Calculated properties

formula	system	method	remark	result
diffusion of the Al self-interstitial along the coincidence interface of RuAl(110) with Si-terminated 3C-SiC(111)	coincidence-site match of 13:20 surface cells, θ = 16.1°, SiC strain 0.8%, -1.3%	GGA-PBEsol	the same calculation in r2SCAN missed its lab check; an idealized interface; the defect's lowest form includes an antisite, and might come apart	segregation energy referenced to the identical defect in bulk RuAl (negative values favor segregation) -3.48 eV
clean platinum (111) surface	ordered monolayer of the carboxylic acid C12H25NO2 (R-COOH → RCOO* + ½ H2, R = 11-aminoundecyl)	BEEF-vdW on rev-vdW-DF2 geometries	not checked against measurements; a small difference, which magnifies errors	ΔE_rxn per additional molecule for a coverage change from 3.75 to 4.28 nm⁻² (exothermic if negative) 1.3 eV; ΔE_rxn per additional molecule for a coverage change from 4.28 to 5.00 nm⁻² (exothermic if negative) -1.0 eV